According to PET-OMat-S (machine-learned potential), the (110) c-boron nitride surface (16.7 Å thin film) has a specific surface energy of 2.79 J/m^2.
At the optB88-vdW level, SrHfRu4Si4 [C2/m] (remark: doubtful: it includes the strain energy of another functional's geometry) shows an E_form of -0.58 eV per atom.
At the revTPSS level, the Hf(i)^{×} defect in Hf2ZrS4Se2 [C2/m] (pure-element reservoirs, 27-atom supercell) (remark: doubtful: it includes the strain energy of another functional's geometry) shows a formation energy of -1.37 eV.
According to DFT (PBE), PbF2 [R-3m] (under -3% of biaxial strain in the (111) plane) has a computed width of the largest electronic gap close to EF of 4.383 eV and a computed E_LUMO − E_HOMO of 4.383 eV. In experiments on unstrained PbF2 (cubic, Fm-3m), the band gap is 5.0 eV.
At the HSE06@PBE level, the (010) Ga3P2As surface [Imm2] (11.7 Å thin film) shows a computed minimum direct energy gap of 2.249 eV.
According to HSE06 hybrid DFT, the C(N) defect in Li2MnN2 [P-3m1] (doped with 6.25% carbon) has a computed width of the largest electronic gap close to EF of 1.117 eV, a computed E_LUMO − E_HOMO of 0.337 eV, a total spin moment per cell of 23 μB and a max. atomic spin moment ms of 3.170 μB.
According to DFT (PBE), a two-dimensional structure of Bi4Sb2Se6Te3 has an EA of 4.82 eV.
According to DFT (PBE), the (11-20) Li2ZnSi3 surface [P3m1] (6.1 Å thin film) has a vacuum work function of 4.38 eV.
According to PBE+D3(BJ), W3ReS6Se2 [Cm] has a mean atomic volume of 17.8 Å³/atom.
At the DFT-LDA level, a (001) film of CaMoO4 (about 8 Å thick, with S for the outermost O) shows a computed energy gap of 1.60 eV.
According to optB86b-vdW, the (0001) ThCd3 surface [P6_3/mmc] (9.8 Å thin film) has a computed energy gap of 0.00 eV.
According to DFT (PBE), the Mg(Zn)^{×} defect (site 1 of 2) in ordered Mg0.625Zn0.375O [P-1] (pure-element reservoirs, 32-atom supercell) has a formation energy of -2.89 eV.